Simulation summary

HSE06 hybrid DFT gives Pd₂AuCu₂ intermetallic (space group Cmcm, No. 63) (remark: doubtful: the cell and its end members may not have kept one structure) an energy of mixing from Au3Cu2 and Pd3Cu2 in the I4/mmm structure of -63.09 meV/atom.